Q: What does PBEsol on HSE06 geometries give for interstitial F in InGaZnO4 (P2/m) (Ga and Zn ordered in rows, charge 0, spin 1/2, about Cs symmetry, nucleus: Ga with 4 O at 1.81 to 1.86 Å, 1.81 Å from the atom with the most spin)?
A: The C_Q(⁶⁹Ga) is 17.9 MHz and the spin density integrated over the atom's Voronoi cell is -0.004 electrons.